Calculated properties

formula; symmetry; system; expt.; functional; remark; result
ZnCdTe₂; P3m1; -; -; MACE-MPA-0+D3(BJ) (machine-learned potential); -; volume 31.8 Å³ per atom
Mg6S3SeTe2; P3m1; -; -; HSE06@PBE; -; calculated smallest direct gap 2.118 eV
wurtzite MgTe; -; -; density 3.85 g/cm³ (wurtzite), a = 4.54, c = 7.39 Å (wurtzite, 298 K); DFT-PBE; -; "density 3.659 g/cm³; mean distance to the nearest neighbour 2.817 Å; lattice constant a 4.607 Å; lattice constant c 7.499 Å; mean distance from the Mg site to its 4 nearest neighbours 2.818 Å"
Na₂SeO₃; P321; +2.25% biaxial strain in the (0001) plane; unstrained Na2SeO3 (monoclinic, P21/c): density 3.4 g/cm³; DFT-PBEsol; -; "lattice constant a 5.718 Å; lattice constant c 6.250 Å; density 3.246 g/cm³; mean distance to the nearest neighbour 1.966 Å; shortest distance from Na to its first shell of neighbours 2.402 Å; longest distance from Na to its first shell of neighbours 2.519 Å"
SnGeO₂; P4/nmm; -; -; PW91; doubtful: it includes the strain energy of another functional's geometry; energy of formation -1.17 eV per atom
HSe; P4₁2₁2; -; -; SevenNet-l3i5+D3(BJ) (machine-learned potential); -; bulk modulus 23 GPa
TaCrN₂; P4/mmm; no spin; -; TPSS; -; density of states within about 0.4 eV of the Fermi level 0.978 states/eV per atom
Pb₂GeSiO₈; Cmm2; -; -; SevenNet-l3i5 (machine-learned potential); -; volume 11.6 Å³ per atom
TiHfPb₂O₆; P4mm; -; -; DFT-HSE06; -; calculated band gap 3.76 eV
Al₄PSb₃; Amm2; on the lattice of Ga4PSb3; -; DFT-HSE06; -; calculated smallest direct gap 0.988 eV
In₃Te₂S; P3̄m1; +1.5% biaxial strain in the (0001) plane; -; MACE-MPA-0 (machine-learned potential); -; "energy relative to the unstrained cell 2.308 meV/atom; mean in-plane stress, positive in tension 0.869 GPa"
Mo₄W₂TaTi; R3̄m; -; -; DFT-PBE; doubtful: it includes the strain energy of another functional's geometry; energy of formation -0.12 eV per atom